Calculated properties

r2SCAN+rVV10 run on ordered Zr0.5Ti0.5Se3 (Pm) (remark: doubtful: it includes the strain energy of another functional's geometry) finished: formation energy = -1.09 eV/atom
DFT (r2SCAN) run on Al3As2Sb (P3m1), -1% biaxial strain in the (0001) plane (remark: without LO-TO splitting) finished: highest phonon wavenumber at q = 0 (without LO–TO splitting) = 381 cm-1